Computed values

| Compound | Space group | Case | Theory | Remark | Result |
|---|---|---|---|---|---|
| O6 Pb1 Sr2 Ti1 | P4mm | - | MACE-MPA-0 (machine-learned potential) | doubtful: it relaxed to a cell whose proportions differ from the given one's by over 8% | Voigt–Reuss–Hill shear modulus 33.80 GPa; VRH Young's modulus 88.29 GPa; C11 154.6 GPa; C12 76.54 GPa; C13 53.99 GPa; C33 72.65 GPa |
| Ag2I4BrCl | Pm | - | BEEF-vdW | - | cell volume per atom 39.9 Å³ per atom |
| C₆H₆N₂O₂Se | P1̄ | - | r2SCAN+rVV10 | - | m_e* 2.22 m0 |
| In2 Ru1 Zr6 | P6̄2m | - | hybrid DFT (HSE06) | without LO-TO splitting | top zone-centre optical mode 199 cm^-1 |
| TiMnO3 | R3c | - | LAK | - | net spin moment 0.00 μB/atom |
| N3 Nb4 | R3̄m | - | PET-MAD-S 1.6 (machine-learned potential) | - | bulk modulus 181 GPa |
| Te6 Ti1 V1 Zr1 | Cm | (001) in-plane biaxial strain of +1.6% | hybrid DFT (HSE06) | - | theoretical VBM–CBM gap 0.00 eV |
| Ni2 Si2 W1 | I4/mmm | - | SevenNet-l3i5 (machine-learned potential) | without LO-TO splitting | top zone-centre optical mode 626 cm^-1 |